monoclinic SiS2 (silicon(IV) sulfide) (No. 14); r²SCAN+D4; B_0: 17 GPa
cubic Cr3MgN4 (No. 221); DFT-r2SCAN; B_0: 251 GPa
orthorhombic Rb2GeCl4 (No. 18); r²SCAN+rVV10; B_0: 16 GPa
tetragonal ZnMg2N2 (No. 139); DFT-r2SCAN; B_0: 92 GPa
orthorhombic Au9MgRb2 (No. 25); DFT-r2SCAN; B_0: 74 GPa
monoclinic CrMg2O5 (No. 12); DFT-r2SCAN; B_0: 55 GPa
rhombohedral ThRb3SbO6 (No. 167); DFT-r2SCAN; B_0: 48 GPa
hexagonal Al2CaP2 (No. 194); r²SCAN+rVV10; B_0: 75 GPa
monoclinic TiTaVIr3Ge2Bi (No. 8); DFT-r2SCAN; B_0: 182 GPa
monoclinic Sn3O4 (tritin tetraoxide) (No. 14); r²SCAN+rVV10; B_0: 42 GPa
orthorhombic Al2Mn5B2 (No. 64); DFT-r2SCAN; B_0: 122 GPa
Ga3Al4SbAs4P2 (Imm2); DFT-r2SCAN; B_0: 75 GPa
monoclinic GaSO4F (No. 15); r²SCAN+rVV10; B_0: 81 GPa
trigonal Ga3InSb3As (No. 156); r²SCAN+rVV10; B_0: 57 GPa
RuIr2 (P-3m1); DFT-r2SCAN; B_0: 365 GPa
monoclinic Sb2Po3 (No. 12); r²SCAN+D4; B_0: 27 GPa
ScZr3C3 (Cm); r²SCAN+rVV10; B_0: 163 GPa
tetragonal GaCoW2 (No. 129); DFT-r2SCAN; B_0: 213 GPa
tetragonal InZnAu4Ca (No. 119); DFT-r2SCAN; B_0: 100 GPa
monoclinic Nb3BiNa11KO16 (No. 8); DFT-r2SCAN; B_0: 62 GPa
tetragonal SnPdPt2 (No. 123); DFT-r2SCAN; B_0: 204 GPa
rhombohedral Th2Te3F2 (No. 160); DFT-r2SCAN; B_0: 32 GPa
triclinic Ir5AgLa12O36 (No. 2); DFT-r2SCAN; B_0: 80 GPa
CaPt10Cu18Zn3 (P4/mmm); DFT-r2SCAN; B_0: 175 GPa
η-MgZn2 (P63/mmc); DFT-r2SCAN; B_0: 76 GPa; vs observed: bulk modulus 59.4 GPa (C14)
cubic Fe3CuSr4O12 (No. 229); DFT-r2SCAN; B_0: 162 GPa
La2PtAuBi2 (P-3m1); r²SCAN+D4; B_0: 76 GPa
tetragonal Ir2Os (No. 123); r²SCAN+rVV10; B_0: 408 GPa
monoclinic Sn2Cu5S7 (No. 5); DFT-r2SCAN; B_0: 78 GPa
orthorhombic Sn2Zn3O7 (No. 36); DFT-r2SCAN; B_0: 184 GPa
zinc orthosilicate-II; DFT-r2SCAN; B_0: 150 GPa
cubic Y2Lu2C3 (No. 199); r²SCAN+rVV10; B_0: 88 GPa